Simulation summary

When CdZnCrO4 in P4322 is calculated with PBE+U, the ΔE_f is -1.71 eV/atom.